formula & symmetry & method & elastic stiffness coefficient c$_{11}$ [GPa] & elastic stiffness coefficient c$_{12}$ [GPa] & elastic stiffness coefficient c$_{13}$ [GPa] & elastic stiffness coefficient c$_{33}$ [GPa] & elastic stiffness coefficient c$_{44}$ [GPa] \\
\hline
ScLiTe2 & R3m & PET-OMAD-S+D3(BJ) (machine-learned potential) & 64.81 & 22.20 & 21.29 & 76.60 & -8.70 \\